Simulation summary

Formula, Symmetry, System, Theory, Remark, Result
PrIrPt, Imma, -3% uniaxial strain along [100], DFT-PBEsol, doubtful, lattice constant c 7.692 Å; density 16.33 g/cm³; shortest distance from Ir to its first shell of neighbours 2.682 Å; mean transverse strain 0.924 %
Pt4Sn, "I4/m, no. 87", -, HSE12s, -, calculated band gap 0.00 eV
Si2SO3, "C2, no. 5", -, DFT-r2SCAN, -, density 2.273 g/cm³; mean distance to the nearest neighbour 1.698 Å; lattice constant a 8.839 Å; lattice constant b 4.840 Å; lattice constant c 5.360 Å; β of the conventional cell 119.8 °
Al2SiS, "I-42d, no. 122", -, DFT-r2SCAN, -, hole mass (harmonic mean over directions) 0.597 m_e
ordered MgS0.25Se0.75, "Pm-3m, no. 221", -1.6% uniaxial strain along [110], DFT-r2SCAN, "doubtful: the k-mesh, or the interpolation on it, may be too coarse", mean lattice thermal conductivity at 300 K 6.872 W/(m K); mean lattice thermal conductivity at 300 K with a single isotope of each element 6.965 W/(m K)
SrCuCl4, "I4/mcm, no. 140", -, DFT-PBEsol, not the ground state, energy of formation -1.52 eV/atom
ordered In0.8Al0.2P0.8As0.2, "Imm2, no. 44", -, DFT-r2SCAN, -, mean electron mass 0.10 m_e
Pb2GeSSe2, "Imm2, no. 44", on the lattice of Pb2SnSSe2, DFT-r2SCAN, without LO-TO splitting, top optical phonon 192 cm-1
LiSc2NbO6, R3, +4.5% biaxial strain in the (0001) plane, PBEsol0+SOC, -, calculated band gap 5.94 eV
Ca2PdSn3, Cm, -, AM05, -, density of states within about 0.2 eV of the Fermi level 0.447 states/eV per atom
TiSnPtS6, "P3m1, no. 156", -, r²SCAN+D3(BJ), -, volume 20.4 Å³/atom
SrAl2B2O7, R32, -, DFT-r2SCAN, -, mean electronic relative permittivity 2.367; long-wavelength refractive index (mean over directions) 1.538; birefringence (extraordinary less ordinary index) -0.068